Q: What does revPBE give for InGa2Al3P6 [Cm]?
A: The direction-averaged hole mass mh (harmonic mean) is 0.286 m0.

Q: What does DFT (PBE) give for ferroelectric orthorhombic HfO2(100) surface (5.3 Å slab)?
A: The average nearest-neighbor distance ⟨dNN⟩ is 1.992 angstrom, the distance between the top and bottom atomic planes of the slab is 4.536 angstrom and the shortest interatomic contact is 1.975 angstrom.

Task: estimate the r²SCAN+rVV10 result for ordered Mg0.2Hg0.8Te(100) surface [I-4m2] (6.9 Å slab) (remark: doubtful: it includes the strain energy of another functional's geometry).
Answer: surface energy per unit area 0.31 J/m^2

Task: estimate the r2SCAN meta-GGA result for calcium-site strontium in CaB6 [Pm-3m] (sublattice concentration 1/4).
Answer: a 4.152 angstrom, average distance from the dopant site to its 24 nearest neighbors 3.055 angstrom and atomic volume change ΔΩ/Ω0 0.980 %

Task: estimate the PET-OMAD-S+D3(BJ) (machine-learned potential) result for ordered Sc0.6Ga0.4N(100) surface [C2/m] (4.5 Å slab).
Answer: surface energy per unit area 3.48 J/m^2

Q: What does DFT-LDA give for an isolated sheet of ordered HfS0.5Se1.5 [Pm] (1L)?
A: The electron effective mass is 0.34 m0.

Task: estimate the HSE06@PBE result for an isolated sheet of ordered Sb2S1.5Se1.5 [P2/m] (3-layer slab).
Answer: ionization potential 5.32 eV

Task: estimate the DFT-LDA result for ordered Hf2Ge0.5Si0.5N4 [C2/m] (remark: doubtful: it includes the strain energy of another functional's geometry).
Answer: E_f -1.62 eV atom⁻¹